Calculated properties

At the r2SCAN+D3(BJ) level, Nb3TiS8 (C2/m) shows a mean distance from the Ti site to its 6 nearest neighbours of 2.430 Å.

According to DFT (r2SCAN), Ti2Nb2CN3 (P2/m) has a mean distance from the Ti site to its 6 nearest neighbours of 2.176 Å.